H substituting for O (HO) in rutile germanium dioxide (P4_2/mnm, #136) was studied in DD-RSH-CAM, where its distance from the H atom to its nearest neighbour, Ge (charge +1) equals 1.84 Å, its displacement of the H atom from the lattice site (charge +1) equals 0.14 Å, its distance from the H atom to its nearest neighbour, Ge (charge -1) equals 1.48 Å and its displacement of the H atom from the lattice site (charge -1) equals 0.57 Å.